DFT results

[PBEsol on rescaled r2SCAN geometries] copper dialuminide [I4/mcm], self-supporting film (orientation (100), thickness 0.8 nm), 8-layer slab, Al-terminated on both sides, outermost Al–Al interlayer spacing 1.09 Å before relaxation, ordered O adlayer on the top surface at 3.5 atoms/nm², transport along [010] at 300 K (remark: not checked against measurements; partly reconstructed from the ideal cut): ballistic conductance per width (Fermi level shifted by -0.2 eV) = 5.83 G₀/nm, ballistic conductance per width (Fermi level shifted by -0.1 eV) = 5.42 G₀/nm, ballistic conductance per width (Fermi level shifted by +0.1 eV) = 5.76 G₀/nm, ballistic conductance per width (Fermi level shifted by +0.2 eV) = 5.63 G₀/nm
[PBEsol on rescaled r2SCAN geometries] tantalum mononitride [Fm-3m], self-supporting film (orientation (111), thickness 1.14 nm), 9 atomic planes, both outermost planes Ta, [1-21] transport at 300 K (remark: not checked against measurements): ballistic conductance per width = 14.1 G₀/nm, ballistic conductance per cross-sectional area = 0.959 ×10¹⁵ S/m², ratio to the bulk's ballistic conductance per area = 0.573, ratio to the bulk's conductivity (at the same constant relaxation time) = 0.335